compound & symmetry & case & method & result & experiment \\
\hline
InGaN2 & Cm & Fe substituting for Ga (site 1 of 3), 1 in 9 & DFT (PBE) & length of lattice vector a 12.59 Å; unit-cell parameter b 3.393 Å; cell parameter along the c axis 8.054 Å; average of the 4 shortest interatomic distances from the doping site 1.990 Å; volume change per atom 0.130 % & - \\
CaTi2S4 & P2/m & Pb substituting for Ti (site 2 of 2), 25% Pb & DFT (PBEsol) & length of lattice vector a 6.195 Å; unit-cell parameter b 3.709 Å; cell parameter along the c axis 6.626 Å; average of the 6 shortest interatomic distances from the doping site 2.737 Å; volume change per atom 7.356 % & - \\
NbTaZr2N4 & Pmm2 & Sc_Zr center (site 1 of 2), dopant: Sc, 25% & r2SCAN meta-GGA & length of lattice vector a 3.057 Å; unit-cell parameter b 5.491 Å; cell parameter along the c axis 5.343 Å; average of the 6 shortest interatomic distances from the doping site 2.272 Å; volume change per atom -0.775 % & - \\
rock-salt HfN & - & - & r2SCAN meta-GGA & length of lattice vector a 4.525 Å & a = 4.525 Å (rock-salt) \\
In2Li & P-3m1 & - & DFT (PBE) & length of lattice vector a 3.332 Å; cell parameter along the c axis 7.201 Å; crystal density 5.672 g/cm3; mean nearest-neighbour distance 2.988 Å; minimum interatomic distance 2.988 Å & - \\
NbSiAs & P4/nmm & Ta_Nb center, 1/8 substitution & r2SCAN meta-GGA & length of lattice vector a 3.503 Å; cell parameter along the c axis 7.910 Å; average of the 9 shortest interatomic distances from the doping site 2.694 Å; volume change per atom -0.061 % & - \\
PdCoFe2 & P4/mmm & Cu_Co center, dopant: Cu, 12.5% & DFT (PBE) & length of lattice vector a 2.733 Å; cell parameter along the c axis 6.830 Å; average of the 12 shortest interatomic distances from the doping site 2.579 Å; volume change per atom 0.216 % & - \\
NiLiP & P4/nmm & - & DFT (PBE) & length of lattice vector a 3.725 Å; cell parameter along the c axis 5.834 Å; crystal density 3.962 g/cm3; mean nearest-neighbour distance 2.368 Å; minimum interatomic distance 2.264 Å & - \\
ordered GeTe0.25Se0.75 & R3m & P_Te center, 1/4 substitution & DFT (PBEsol) & length of lattice vector a 7.847 Å; cell parameter along the c axis 10.06 Å; average of the 6 shortest interatomic distances from the doping site 2.635 Å; volume change per atom -3.647 % & - \\
ordered PbS0.5Se0.5 & C2/m & Al_Pb center (next to 2 S and 4 Se), dopant: Al, 6.25% & r2SCAN meta-GGA & length of lattice vector a 14.21 Å; unit-cell parameter b 4.262 Å; cell parameter along the c axis 7.398 Å; average of the 6 shortest interatomic distances from the doping site 2.594 Å; volume change per atom -1.575 % & - \\
WMoSi4 & P2 & Ta substituting for W (site 2 of 3), 1 in 6 & DFT (PBE) & length of lattice vector a 4.631 Å; unit-cell parameter b 6.605 Å; cell parameter along the c axis 8.037 Å; average of the 10 shortest interatomic distances from the doping site 2.651 Å; volume change per atom 0.604 % & - \\
Sn4PbSe5 & I4/mmm & - & DFT (PBE) & length of lattice vector a 4.306 Å; cell parameter along the c axis 30.46 Å; crystal density 6.332 g/cm3; mean nearest-neighbour distance 3.014 Å; minimum interatomic distance 2.997 Å & - \\